Computed values

| Crystal | Theory | Specific resistance [fΩ m²] |
|---|---|---|
| Ru (11-23) grain boundary | r2SCAN (our DFT code, on a learned potential's structure) | 0.6202 |
| Σ17(334) CSL boundary of Mo | r2SCAN (CP2K, on a learned potential's structure) | 0.6607 |
| Σ5(310) GB in Mo with S substituted at the compressed site | LDA (SIESTA, on a learned potential's structure, single-ζ) | 1.217 |
| Ru (10-11) GB + C interstitial (site #2) | r2SCAN (our DFT code, on a learned potential's structure) | 0.6588 |
| a (10-13) grain boundary in Ru with S in hole 1 and S for its roomy atom | r2SCAN (our DFT code, on a learned potential's structure) | 0.6534 |
| Σ17(530) grain boundary in Cu with S at both interstitial site 1 and the loose substitutional site | LDA (CP2K, on a learned potential's structure) | 0.8773 |
| a Σ3(112) grain boundary in W with B in hole 1 | r2SCAN (our DFT code, on a learned potential's structure) | 1.239 |
| a Σ13(134) grain boundary in Ir with H in hole 2 and H in hole 3 and S for its roomy atom and Si for its tight atom | r2SCAN (our DFT code, on a learned potential's structure) | 1.022 |
| Σ5(210) GB in Ir with interstitial S at site 1 | LDA (SIESTA, on a learned potential's structure, single-ζ) | 0.8329 |
| a Σ5(310) grain boundary in Mo with C in hole 1 | LDA (CP2K, unrelaxed, basis: double-ζ polarised) | 1.208 |
| a Σ5(310) grain boundary in Cu with O in hole 1 | r2SCAN (CP2K, on a learned potential's structure) | 0.9285 |
| a Σ3(112) grain boundary in W with Si in hole 1 | r2SCAN (our DFT code, on a learned potential's structure) | 1.997 |
| C-doped Cu Σ13(510) grain boundary (configuration 2, tight substitutional site) | LDA (SIESTA, on a learned potential's structure, single-ζ) | 0.4002 |
| a Σ11(113) grain boundary in Cu with its roomy atom taken out, in a 2-fold cell | LDA (SIESTA, on a learned potential's structure, single-ζ) | 0.2173 |
| Ru (10-12) grain boundary with C at interstitial site 2 and substitutional O at the tight site | r2SCAN (our DFT code, on a learned potential's structure, lead ang: 30, transmission mesh ang: 180) | 0.6346 |
| Σ13(510) Mo grain boundary with O and C at interstitial sites 1 and 3, respectively | LDA (SIESTA, unrelaxed, minimal basis) | 0.5989 |
| Ru (10-12) grain boundary with C at interstitial site 3 and substitutional S at the tight site | LDA (SIESTA, unrelaxed, basis: double-ζ polarised, transmission mesh ang: 100) | 0.7101 |
| Ir Σ7(123) grain boundary | r2SCAN (our DFT code, on a learned potential's structure, transmission mesh ang: 180) | 0.69 |
| Σ3 (110) twist boundary in molybdenum with oxygen replacing the host atoms at both the large-volume and the small-volume site | LDA (SIESTA, on a learned potential's structure, single-ζ) | 1.302 |
| 2-fold supercell of the tungsten Σ3(112) grain boundary containing interstitial carbon at position 1 | r2SCAN (CP2K, on a learned potential's structure) | 1.021 |
| (10-12) grain boundary in Ru with O at interstitial sites 1 and 3 | LDA (CP2K, unrelaxed, minimal basis) | 0.5775 |
| W Σ3(111) grain boundary with S substituted at the loose site | LDA (SIESTA, on a learned potential's structure, single-ζ) | 1.524 |
| a (10-15) grain boundary in Ru with F in hole 1 and F in hole 2 | LDA (SIESTA, on a learned potential's structure, single-ζ) | 0.9129 |
| a Σ5 twist (100) grain boundary in Rh | LDA (CP2K, on a learned potential's structure) | 0.4472 |
| Σ11(113) grain boundary in Rh with substitutional P at the loose site | LDA (CP2K, unrelaxed, minimal basis) | 0.3568 |
| 2-fold supercell of the Σ5(310) tungsten grain boundary with carbon and hydrogen co-segregated to interstitial sites 1 and 2 respectively | r2SCAN (our DFT code, on a learned potential's structure, transmission mesh ang: 180) | 1.586 |
| Co Σ3(111) GB + V_Co (tight site, 6× cell) | LDA (SIESTA, unrelaxed, basis: double-ζ polarised) | 0.3753 |
| Σ5(310) grain boundary in W with H at interstitial site 1 (2-fold supercell) | r2SCAN (our DFT code, on a learned potential's structure) | 1.121 |
| Σ3(111) GB of Mo with S_i at site 1 and C_i at site 3 | LDA (SIESTA, on a learned potential's structure, single-ζ) | 1.250 |
| Co Σ5(210) GB with S_i (site 1) + H_i (site 3) | LDA (SIESTA, relaxed, single-ζ) | 0.9444 |